DFT results

| Compound | Space group | experiment | Method | ΔH$_f$ [eV/atom] |
|---|---|---|---|---|
| As2O3 | P21 | As2O3 (phase not stated): formation enthalpy = -154.1 kcal/mol (298 K) | r2SCAN+D4 | -1.28 |
| NaCuV$_2$Cl$_6$ | R3 | - | r2SCAN+U | -1.48 |
| ErAsTe | Pnma | - | r2SCAN | -1.32 |
| Fe$_5$TiNbO$_{12}$ | R3 | - | r2SCAN+rVV10 | -2.17 |